Simulation summary

When a wurtzite-phase ZnO (0001) layer between two grounded N-terminated WN (0001) contacts (8 cation planes thick, NiAs-type WN strained to fit the film, abrupt single-domain model) is calculated with LDA on r2SCAN+rVV10 geometries (remark: not checked against measurements; an electrode reconstructed; a band edge is near the Fermi level in r2SCAN+rVV10, so carriers may spill into the film), the out-of-plane electric field E$_{film}$ (negative if opposed to the polarization P) is 1.4 MV/cm.

We ran r²SCAN on wurtzite AlN with Sr on 25% of the cation sites and Zr on 25% of the cation sites (stress-free, one quasi-random Al24Sr12Zr12N48 cell, lowest unconstrained path found for polarization reversal in 48 formula units) (remark: not checked against measurements; the path passes a structure below both polar states) and found that its ferroelectric switching barrier is 12.9 meV per formula unit.

When a Ge dangling bond (backed by two Si and one Ge) with P in place of the Ge near the interface of SiO2 on relaxed Si0.5Ge0.5(001) (0.5 Å into the Si0.5Ge0.5 from interface 2) is calculated with HISS (remark: one site in one model; shallow levels aren't counted), the q (E$_{VBM}$ ≤ E$_{F}$ ≤ E$_{CBM}$, Si$_{0.5}$Ge$_{0.5}$) is 0.00 e.

When an ordered monolayer of the carboxylic acid C7H6O2 (R-COOH → RCOO* + ½ H2, R = phenyl) on clean θ-TaN(0001) (Ta-terminated) (3.84 molecules per nm², 2 per cell) is calculated with rev-vdW-DF2 (remark: this kind of calculation missed its lab check; such changes were mostly too negative; a carboxylate has bent over, and binds through its carbon too; a ring has leant over, and binds through its carbons), the work function change upon coating is -1.71 eV.

We ran RPBE on r2SCAN geometries on a gold-on-tantalum substitution in tetragonal N3 Ta4 (I4/mmm, #139) (vacancy-ordered rock-salt structure, the lowest of the inequivalent sites) (remark: not checked against measurements) and found that its Au impurity formation energy, referenced to bulk Au and bulk Ta is 2.97 eV.

We ran r²SCAN on a Zn atom (bonded to 5 O; 3.44 Å from the defect) at an O vacancy holding two H (charge 0; as two H on metals; the missing O was bonded to 4 Zn; nearest metals Zn at 1.9 Å, Zn at 1.9 Å, Zn at 1.9 Å, Zn at 2.2 Å and Ga at 3.5 Å) in amorphous In-Ga-Zn oxide (In:Ga:Zn = 5:1:6) (remark: not checked against measurements; a learned potential made the glass; with the core hole its sign may differ) and found that its initial-state chemical shift of the Zn 1s binding energy from its mean in the defect-free film is -0.41 eV and its initial-state ΔBE(Zn 1s) vs. the same atom without the defect is -0.15 eV.

When N_O near the a-Al$_{2}$O$_{3}$/a-In$_{3}$GaZn$_{2}$O$_{8}$ interface (0.1 Å into the amorphous In3GaZn2O8 from interface 1) is calculated with HSE06 (remark: one site in one model; the glass itself may hold the carrier; includes a wider rearrangement of the stack; an unsure charge correction; its depth differs with its charge; this method missed its lab check), the trap energy E$_{T}$ − E$_{V}$ for the +4/+3 transition, with respect to the a-In$_{3}$GaZn$_{2}$O$_{8}$ valence band is 1.96 eV, the trap energy E$_{T}$ − E$_{V}$ for the +4/-1 transition, with respect to the a-In$_{3}$GaZn$_{2}$O$_{8}$ valence band is 2.06 eV and the trap energy E$_{T}$ − E$_{V}$ for the +3/-1 transition, with respect to the a-In$_{3}$GaZn$_{2}$O$_{8}$ valence band is 2.08 eV.

When one Ar atom on free-standing pristine monolayer 1H-WSe2 is calculated with RPBE-D3(0) on r2SCAN+rVV10 geometries (remark: r2SCAN+rVV10 missed its lab check on the few such cases measured; bonds of the sheet break open; new bonds form within the sheet; assumes that the spin changes freely; partly strain, at r2SCAN+rVV10's lattice constant), the permeation barrier from the physisorbed state is 10.53 eV and the maximum energy along the penetration path relative to the in-pore well is 0.024 eV.

When Mn at the Ir/TaN coincidence phase boundary, (111) plane of Ir against the Ta-terminated (0001) plane of WC-type TaN (one solute atom per 1.02 nm², matched at 16:13 surface cells, rotated by 13.9°, TaN strained by 2.7% and 2.7%) is calculated with r²SCAN (remark: not checked against measurements; an idealized interface, with no sites tried inside the TaN; the host has moments that may be an artifact; the conductor would break within itself first), the free-surface segregation energy of a solute from a substitutional site in bulk Ir to the TaN fracture surface (negative if bound) is 0.69 eV.

We ran LDA on aluminum and vanadium co-doped tetragonal-phase Hf$_{0.5}$Zr$_{0.5}$O$_{2}$ (P42/nmc), at 9.38% and 9.38% of cation sites, respectively (stress-free, one quasi-random Hf13Zr13Al3V3O64 cell) (remark: not checked against measurements; the tetragonal cell is distorted, and is tetragonal only on average) and found that its pseudocubic lattice parameter, shortest axis is 4.976 Å, its second-longest pseudocubic lattice parameter is 4.984 Å and its length of the longest pseudocubic cell edge is 5.172 Å.

When the complex formed by lithium in an interstitial position and substitutional platinum in diamond cubic Si (Fd$\bar{3}$m, #227) (in its lowest form at each charge) is calculated with HSE06 (remark: the spin is unsure), the relaxation volume of the defect with charge 0 is 4.1 Å³, the lowest (most negative or least positive) strain derivative of the formation energy among defect orientations, (001) biaxial tension, q = 0 is -142 meV/%, the upper bound over defect orientations of the formation energy change per unit tensile biaxial strain in the (001) plane, defect charge 0 is 23 meV/%, the strain derivative of the defect formation energy for uniaxial stress along [110] (tensile strain positive), charge state 0, minimum over defect orientations is -108 meV/% and the strain sensitivity of the defect formation energy under [110] uniaxial tensile stress, signed maximum over orientations (q = 0) is 20 meV/%.

We ran GGA-PBEsol on Mg/W-substituted CaTiO$_{3}$ in the perovskite structure (1 Ti-site Mg and 1 Ti-site W per 8 f.u.) (lowest arrangement found, stress-free, space group P1, pseudocubic axes a ≤ b ≤ c) (remark: the same calculation in r2SCAN+rVV10 missed its lab check; the cell is polar, so this may be a frozen ferroelectric's response) and found that its soft-mode wavenumber along a is 104 1/cm, its soft TO mode frequency for E ∥ b is 49 1/cm, its soft phonon frequency for polarization along c is 49 1/cm, its soft-mode dielectric strength normalised to the sum over all polar phonons (E ∥ a) is 0.12, its ratio of the soft-mode dielectric strength to the ionic permittivity along b is 0.54 and its Δε$_{soft}$/ε$_{ion}$ along c is 0.37.

We ran rev-vdW-DF2 on the band of the Mo-C stretch of C bonded to three Mo and O (one mode per cell) at the reacting site after the step CoCp(CO)2 → Co(C5H5)(CO)* + CO* on Mo(110) (clean) (1.1 nm² cell) (remark: such values missed their lab check in r2SCAN+rVV10; the product may have lower forms) and found that its vibrational frequency in the harmonic approximation is 387 1/cm.

We ran r2SCAN+rVV10 on wz-AlN:Ga,Lu with 8.33% Ga and 8.33% Lu as percentages of all cation sites (stress-free, one quasi-random Al40Ga4Lu4N48 cell, lowest unconstrained path found for polarization reversal in 48 formula units) (remark: not checked against measurements) and found that its ferroelectric switching barrier is 86.6 meV per formula unit.

We ran r2SCAN+rVV10//rev-vdW-DF2 on the step Rh(acac)3* → Rh(acac)2* + acac* on the (111) face of rhodium precovered by 1.3 acetylacetonate adsorbates per nm² (1.57 nm² cell, acac: acetylacetonate) (remark: the same calculation in rev-vdW-DF2 missed its lab check on clean surfaces' barriers; the energy of spin polarization is rev-vdW-DF2's; DFT didn't follow the whole path; the slab's lower magnetic state isn't used; further bonds break past the saddle) and found that its forward activation barrier from the adsorbed reactant is 2.13 eV.

We ran r2SCAN+rVV10 on r2SCAN geometries on interstitial Ru in amorphous CaMgSi$_{2}$O$_{6}$ (charge -1, Fermi level at mid-gap, mean over cells' lowest sites) (remark: not checked against measurements; a learned potential made the glass) and found that its incorporation energy with respect to bulk Ru is 4.77 eV and its solution energy relative to a free Ru atom is -1.90 eV.

When a Ga atom (bonded to 4 O; 3.80 Å from the defect) (the lower in coupling of 2 such) at interstitial H (charge +1; as a hydroxyl; nearest metals Ga at 2.4 Å, Ga at 2.4 Å, Ga at 2.5 Å, Ga at 2.5 Å and Ga at 2.6 Å) in amorphous Ga2O3 is calculated with HSE06 on r2SCAN geometries (remark: such values missed their lab check; a learned potential made the glass), the ⁷¹Ga quadrupolar coupling constant C_Q is 14.4 MHz.

We ran HISS on near-interface O vacancy in SiO$_{2}$/Ge(001) (5.3 Å into the amorphous SiO2 from interface 2, at a site bonded to 2 Si) (remark: one site in one model; shallow levels aren't counted) and found that its most stable charge state over the full Ge bandgap is 0.00 e.

When lanthanum and gadolinium co-doped monoclinic Hf$_{0.5}$Zr$_{0.5}$O$_{2}$ (P21/c) on 6.25% and 6.25% of cation sites respectively, with 3.12% of O sites vacant for charge compensation (stress-free, one quasi-random Hf14Zr14La2Gd2O62 cell) is calculated with r2SCAN+rVV10 (remark: not checked against measurements), the isotropic aggregate bulk modulus, (K$_{V}$ + K$_{R}$)/2 is 165 GPa and the Hill average of the shear modulus, μ$_{H}$ is 86 GPa.

We ran r2SCAN with half a core hole on an O atom (neighbours Ga at 1.86 Å (which has 4 O), Ga at 1.88 Å (5 O), Zn at 1.96 Å (4 O)) in amorphous Ga-Zn oxide (Ga:Zn = 1:2) (defect-free, quenched sample 5, 1 eV broadening, energy scale calibrated to ZnO's measured peak) (remark: not checked against measurements; a learned potential made the glass) and found that its O K-edge absorption cross section at the 1st of 2 peaks is 1.20 Mb and its σ$_{peak}$ (O K-edge, 2nd of 2 peaks) is 1.07 Mb.

When the reaction Si-N + HCl → Si-Cl + H-N of one molecule with one Si-N bond in a-SiCN:H with 21 at.% H (modeled as Si$_{46}$N$_{32}$C$_{26}$H$_{28}$) (at one 1.73 Å bond picked as typical, with the attacked Si bonded to 2 N and 2 C, and the leaving N to 3 Si at angles of 121° and 122° to the bond) is calculated with r2SCAN on r2SCAN+rVV10 geometries (remark: the same calculation in r2SCAN+rVV10 missed its lab check on reaction energies; the glass is a bond-switching model; this glass's gap and easiest reactions may be those of defects; the attacked bond doesn't fully break), the reaction energy relative to the gas-phase molecule and the pristine glass (negative = exothermic) is 1.85 eV.

We ran PBEsol on rescaled r2SCAN geometries on an unsupported (010) film with a thickness of 0.93 nm, made of orthorhombic Rh1 Si1 (Pnma, #62) (6 atomic layers, 300 K, current along [100]) (remark: not checked against measurements) and found that its Sharvin conductance per unit width with E$_{F}$ shifted by -0.2 eV is 2.77 G₀/nm, its Sharvin conductance per unit width with E$_{F}$ shifted by -0.1 eV is 2.75 G₀/nm, its Sharvin conductance per unit width with E$_{F}$ shifted by +0.1 eV is 3.29 G₀/nm and its Sharvin conductance per unit width with E$_{F}$ shifted by +0.2 eV is 3.56 G₀/nm.

We ran HSE06 on Fe on Ga's site next to Li on Ga's site in wurtzite GaN (P63mc) (in its lowest form at each charge) (remark: the spin is unsure; not checked against measurements) and found that its relaxation volume of the defect with charge 0 is 2.7 Å³, its strain derivative of the formation energy in charge state 0 under tensile biaxial strain in the (001) plane is -70 meV/%, its strain derivative of the defect formation energy for uniaxial stress along [100] (tensile strain positive), charge state 0, minimum over defect orientations is -34 meV/% and its strain sensitivity of the defect formation energy under [100] uniaxial tensile stress, signed maximum over orientations (q = 0) is -18 meV/%.

When O at an interstitial site in amorphous In-Ga-Zn oxide (In:Ga:Zn = 4:1:1 at. ratio) (at a site where it rests at charge 0 as a peroxide ion, with O bonded to Zn at 2.08 Å, In at 2.16 Å, and O bonded to In at 2.18 Å, In at 2.31 Å, Zn at 2.36 Å) is calculated with HSE06 (remark: a learned potential made the glass; not checked against measurements, and a related check on crystals missed; a single hole may be bound too weakly; one site in one model), the effective correlation energy U is -1.02 eV.

When the complex formed by hydrogen in an interstitial position and a nitrogen-on-phosphorus substitution in zinc-blende GaP (F$\bar{4}$3m, #216) (charge 0, spin 1/2, about C3v symmetry, nucleus: P with 4 Ga at 2.36 Å, 4.32 Å from the atom with the most spin, mean of 3 alike) is calculated with PBEsol on HSE06 geometries (remark: the isotropic part lacks core polarization; in a test radical the isotropic part was over 25% off the all-electron value), the A$_{iso}$(³¹P) is -2.47 MHz and the ³¹P anisotropic hyperfine coupling constant b (A∥ = a + 2b) is 0.41 MHz.

When a 4-atom Sb cluster on β-Si$_{3}$N$_{4}$(10$\bar{1}$0) with 4.5 NH$_{2}$ and 4.5 NH per nm² (lowest form found, unreacted with the surface) is calculated with GGA-PBEsol (remark: the same calculation in r2SCAN+rVV10 missed its lab check), the binding energy per atom relative to isolated adatoms (positive = bound) is 2.13 eV, the detachment energy of one atom to an isolated adatom is 3.10 eV, the average binding energy per atom of the supported cluster, free-atom reference (positive = bound) is 2.69 eV and the binding energy relative to separate adsorbed clusters of 2 and 2 atoms (positive if bound) is 2.60 eV.

When a Zr atom (bonded to 6 O at 2.03 to 2.31 Å and 1 F at 2.14 Å; bonded to the added F; 3.3 Å into the monoclinic ZrO2(010) from the electrode's outer plane) at F on O's site (2.0 Å into the monoclinic ZrO2(010) from the electrode's outer plane) in a stack of m-phase ZrO$_{2}$(010) film between TiN(001) contacts with 5.5 added oxygen atoms per square nanometer is calculated with PBEsol ΔSCF on r2SCAN geometries (remark: atoms' shifts narrowly missed their lab check; one small model of the interface; without the defect, a final state screened by an electron from the metal, up to 1 eV under the poorly screened one; a final state screened by an electron from the metal, up to 1 eV under the poorly screened one), the defect-induced shift in the Zr 3d binding energy of the same atom is 0.16 eV, the initial-state contribution to the Zr 3d core-level shift relative to the same atom without the defect is 0.19 eV and the final-state relaxation contribution to the Zr 3d BE shift vs. the same atom with no defect is -0.03 eV.

When vacancy-mediated migration of magnesium in cubic Al1 Sc1 (Pm$\bar{3}$m, #221) (on Sc's site, paired with a vacancy of Sc) is calculated with RPBE on r2SCAN geometries (remark: not checked against measurements), the binding energy of the solute–vacancy pair (positive values mean binding) is 0.05 eV.

When ZnO with 25% cation-site Cd doping in the layered-hexagonal (h-BN-type) phase, layers held planar (clamped to the wurtzite phase's (0001) plane at +2% biaxial strain, one quasi-random Zn36Cd12O48 cell) is calculated with r²SCAN (remark: not checked against measurements), the energy above the wurtzite film is 140.8 meV per formula unit.

We ran LAK + Landauer transport on the S-decorated (11$\bar{2}$3)[1$\bar{1}$00] symmetric tilt grain boundary in hcp Ru (substituting for Ru, 1.21 solute atoms per nm²) (remark: the same calculation in r2SCAN missed its lab check on pure metals' clean boundaries; may not be converged) and found that its added area-specific resistance vs. the undoped boundary is 0.027 fΩ m², its area-specific resistance is 0.684 fΩ m², its mean electron reflectivity is 54.5 % and its Landauer conductance per unit cross-sectional area is 0.7965 ×10¹⁵ S/m².

When the reaction AsH3(g) → AsH2* + H* (dissociative adsorption; AsH2 goes to the Ga atom and H to the Bi atom) at two bonded surface atoms (bare Ga and bare Bi) on bare GaAs(110) (1.35 nm² cell) is calculated with ωB97M-V//r2SCAN+rVV10 (remark: r2SCAN+rVV10 missed its lab check on barriers), the E$_{a}$ from the adsorbed state is 1.37 eV, the apparent activation energy (TS relative to the separated reactants) is 0.71 eV and the reverse barrier is 0.76 eV.

When an O atom (bonded to 2 Ga and 1 Zn; 2.87 Å from the defect) at an O vacancy (charge +2; the missing O was bonded to 1 Ga and 2 Zn; nearest metals Zn at 2.2 Å, Zn at 2.3 Å, Ga at 2.7 Å, Ga at 3.1 Å and Zn at 3.3 Å) in Ga-Zn-O in the amorphous phase (Ga:Zn at. ratio 1:5) is calculated with LAK on r2SCAN geometries (remark: such values missed their lab check; a learned potential made the glass; includes a lasting rearrangement of the glass), the C_Q (e²qQ/h) of ¹⁷O is 4.41 MHz.